When interstitial H (charge 0; as H on metal; nearest metals Zn at 1.7 Å, Zn at 1.7 Å, Zn at 2.4 Å, Zn at 2.5 Å and Zn at 2.9 Å) in amorphous In-Zn oxide (In:Zn = 1:5) is calculated with r²SCAN (remark: not checked against measurements; a learned potential made the glass; the structure isn't a minimum in HSE06; this form is never the stable one in HSE06), the overall ESR hyperfine broadening from In, Ga and H nuclei (standard deviation σ) is 12.5 mT, the standard deviation σ of the entire In, Ga and H hyperfine pattern in ESR after removing the nucleus with the largest contribution is 5.3 mT and the fractional spin participation ratio in a supercell of approximately 150 atoms is 0.067.

We ran rev-vdW-DF2 on the dissociation of adsorbed CH₃NCH into adsorbed CH₃N and CH on Si-terminated C49 TiSi₂(021) (lattice parameters a < c < b) (remark: not checked against measurements) and found that its reaction energy at infinite separation of the adsorbed species is -1.06 eV.

When the aqueous cleavage of the Ge-Sn bond of GeF3-SnH3 (a cluster model of GeSn) by OH⁻ (3 further explicit waters, etchant at 1 mol/L, associative path) is calculated with r2SCAN-D4/SMD//B3LYP-D4 (remark: this method missed its lab check; no saddle was found, so a constrained structure stands in for it), the ΔG‡(TS1) vs. separated reactants (Ge–O formation + H transfer, 25 °C) is 37.3 kJ/mol.

We ran r2SCAN with HSE06 band edges on a Cu interstitial in Y₃Al₅O₁₂ garnet (remark: a lower state may be missing; less sure for a partly filled d or f shell; the host's gap may be too narrow) and found that its double donor level (2+/+) above E_v is 2.00 eV and its double donor level (2+/+) below E_c is 4.25 eV.

We ran HSE on F substituting for O complexed with N substituting for O in rutile GeO₂ in P4₂/mnm (minimum-energy configuration at every charge state) (remark: the supercell may bias an open shell's anisotropy; not checked against measurements) and found that its change in formation energy per unit tensile biaxial strain in the (001) plane for charge state +1 with the Fermi level at the valence band maximum is -62 meV/% and its formation energy strain slope, uniaxial tension ∥ [100], q = +1, E_F − E_VBM = 0 is -17 meV/%.

We ran rev-vdW-DF2//r2SCAN+rVV10 on the reaction Si-H* + Sn(NMe2)4 → Si-Sn(NMe2)3* + HNMe2 (ligand exchange on a hydrogen-ended surface) on Si(100)-(2×1), with one H on each dimer atom (1.18 nm² cell) (remark: not checked against measurements) and found that its ΔE_ads before reaction (negative if bound) is -0.60 eV, its reaction energy from separated reactants to separated products is -0.88 eV, its reaction energy at the most stable site found, from separated reactants to separated products is -1.15 eV, its E_rxn with the gaseous product still adsorbed, relative to the separated reactants is -1.24 eV and its energy required to desorb the gaseous product is 0.36 eV.

When C on Si's site next to a vacancy of Si in zinc-blende SiGe in F-43m (an ordered alloy, net spin 1 μB at charge -1 and 0 μB at charge -2) is calculated with DD-r2SCAN (remark: the spin is unsure; the same atoms are lower as another defect; a lower electronic state was found; such barriers missed their lab check, and real ones can be far lower), the E_b (Marcus), electron capture, q = -1 is 0.03 eV and the Marcus barrier for hole capture in charge state -2 is 0.43 eV.

We ran r²SCAN on an O atom (bonded to 1 In, 1 Ga and 1 Zn; to 2 In, 1 Ga and 1 Zn without the defect; 2.60 Å from the defect) at an O vacancy holding one H (charge +1; as H on metal; the missing O was bonded to 2 In and 2 Zn; nearest metals Zn at 1.8 Å, In at 2.2 Å, Zn at 2.6 Å, In at 3.1 Å and Ga at 3.1 Å) in amorphous indium gallium zinc oxide with an atomic ratio of In:Ga:Zn = 3:1:1 (remark: such values missed their lab check; a learned potential made the glass) and found that its ¹⁷O NMR quadrupolar coupling parameter C_Q is 4.95 MHz and its EFG asymmetry parameter η is 0.78.

When the formation of cyclo[CCHCHCHCH]* and H* from a chemisorbed Cp ligand on Ru(101̄1) is calculated with harmonic transition-state theory on RPBE//rev-vdW-DF2, the log10 k_f(200 °C) in s⁻¹ is 7.2, the log10 k_f(300 °C) in s⁻¹ is 8.3, the log10 k_f(400 °C) in s⁻¹ is 9.0 and the log10 of the reverse rate constant in s⁻¹ at 300 °C, per site at unit coverages is 7.7.

We ran PBEsol ΔSCF on r2SCAN+rVV10 geometries on a C atom (in C4H10AlO; bonded to H, O and 2 C) of reacted AlMe2(OiPr) (split into C4H10AlO (on Mo) and CH3 (on Mo)) on clean Mo(110) (at a coverage of 0.89/nm²) (remark: not checked against measurements; other products may be lower) and found that its core-level C 1s binding-energy shift (relative to C bonded to H, O and 2 C in gaseous AlMe2(OiPr), after adding the adsorbate-free surface's work function) is -0.51 eV.

When P in place of one Sc atom in the top plane of the Sc-terminated ScSi(010) surface (axes c < a < b, P relaxes off the site) is calculated with BEEF-vdW on rescaled rev-vdW-DF2 geometries (remark: the same calculation in rev-vdW-DF2 missed its lab check on pure metals; run without spin, though it may be magnetic; metastable, as the impurity lies over 1 eV lower away from the site), the formation energy of substitutional P at the Sc site relative to PH₃(g) − 3/2 H₂(g) and Sc(s) is 1.55 eV and the E_segr from a like site at 4.8 Å depth to this site (negative if exothermic) is -1.25 eV.

When solid C7H12Cl3N3Si (SMILES Cl[Si-]1(Cl)(Cl)N2CCC[N+]3=C2N1CCC3) (molecular crystal, space group P21/c, 4 formula units per primitive cell) is calculated with r2SCAN+rVV10//rev-vdW-DF2 (remark: the same calculation in rev-vdW-DF2 missed its lab check on differences between like compounds), the ΔE_sub (static, no vibrations) is 138.0 kJ/mol and the approximate solid-to-gas enthalpy change at 298 K (static energy change − 2RT) is 133.0 kJ/mol.